Simulation summary

According to DFT (LDA), CHf4N(010) surface (Cmmm) (film 7.5 angstroms in thickness) (remark: doubtful: it includes the strain energy of another functional's geometry) has a surface energy γ of 2.6 J/m^2.
At the hybrid DFT (HSE06) level, the (010) surface of Pt2Cu13 (P-1) (10.7 Å film) (remark: doubtful: it includes the strain energy of another functional's geometry) shows a surface energy γ of 1.7 J/m^2.
At the DFT (LDA) level, the (001) surface of NiAu (P4/nmm) (13.9 Å film) shows a surface energy γ of 1.3 J/m^2.
At the DFT (PBEsol) level, BIr(001) surface (Pnma) (film 8.1 angstroms in thickness) shows a surface energy γ of 2.6 J/m^2.
At the HSE03 level, Ba2IrO3(001) surface (Immm) (film 13.3 angstroms in thickness) (remark: doubtful: it includes the strain energy of another functional's geometry) shows a surface energy γ of 0.5 J/m^2.
At the DFT (r2SCAN) level, the (10-10) surface of Ca2MgRh3 (P63/mmc) (9.5 Å film) shows a surface energy γ of 1.3 J/m^2.
At the r2SCAN+D3(BJ)-ATM level, the (110) surface of Hf5MoRu4 (P4/mmm) (9.1 Å film) (remark: doubtful: it includes the strain energy of another functional's geometry) shows a surface energy γ of 2.8 J/m^2.
At the DFT (PBEsol) level, Br5Fr4Rb(010) surface (Immm) (film 14.5 angstroms in thickness) shows a surface energy γ of 0.1 J/m^2.